Simulation summary

Compound, Case, Method, Remark, Result
the gas-phase dissociative ionization e⁻ + CH3F → CH2F + H⁺ + 2 e⁻, -, PBE0-D3(BJ)//ωB97X-D3(BJ), -, reaction threshold energy from thermochemistry at 0 K 17.76 eV
amorphous Ga-Zn-O with Ga:Zn = 1:5, "O atom (neighbours Ga at 1.84 Å (which has 3 O), Zn at 1.92 Å (3 O), Zn at 1.94 Å (4 O); 2.8 Å from the defect) at an O vacancy (charge +1; the missing O was bonded to 1 Ga and 3 Zn; nearest metals Ga at 1.8 Å, Zn at 2.3 Å, Zn at 2.3 Å, Zn at 2.4 Å and Zn at 3.5 Å)", r²SCAN, a learned potential made the glass; this form is never the stable one in HSE06, spin-up minus spin-down s-electron count in the atomic PAW sphere 0.006 electrons; p contribution to the atom's net spin in its projector augmented-wave (PAW) sphere 0.097 electrons